| Crystal | Space group | Theory | Bulk elastic modulus [GPa] |
|---|---|---|---|
| YO | Fm-3m | DFT (r2SCAN) | 155 |
| La3BiO6 | R-3 | DFT (r2SCAN) | 120 |
| Pb$_{2}$(SO$_{4}$)F$_{2}$ | C2/c | r2SCAN+rVV10 | 77 |
| Nb6SnSb | Pm-3 | DFT (r2SCAN) | 176 |
| La4Ga3Ge | Pmm2 | DFT (r2SCAN) | 53 |
| InGaN$_{2}$ | I$\bar{4}$2d | DFT (r2SCAN) | 166 |
| ZnSc$_{3}$N$_{2}$ | P6$_{3}$/mmc | DFT (r2SCAN) | 125 |
| Cu$_{2}$HfIn | Fm$\bar{3}$m | DFT (r2SCAN) | 136 |
| Ca3AsCl3 | Pm-3m | DFT (r2SCAN) | 41 |
| Li$_{2}$Cu$_{3}$ | P$\bar{1}$ | DFT (r2SCAN) | 73 |
| Mg$_{2}$Ir$_{5}$GeB$_{2}$ | P4/mbm | DFT (r2SCAN) | 245 |
| Ti3SnO8 | Cmmm | DFT (r2SCAN) | 228 |